First-principles data

With r²SCAN+rVV10 with HSE06 band edges, we obtain for Cmcm HfGe2(021) on Ibam SiS2(110) (remark: this method failed a lab check: a barrier's change between two metals on one substrate) an electron Schottky barrier of 1.32 eV and a hole Schottky barrier of 2.56 eV.
Calculations on Fe in place of Al or Ga at the interface of Al0.5Ga0.5As on GaAs(001) (1.56×10¹⁴ per cm²) with HSE06 yield a segregation energy from bulk GaAs of -0.01 eV, a segregation energy from bulk Al0.5Ga0.5As of 0.00 eV, an E(dopant in Al0.5Ga0.5As) − E(dopant in GaAs) of -0.01 eV and a band offset shift (Al0.5Ga0.5As − GaAs) of 0.02 eV.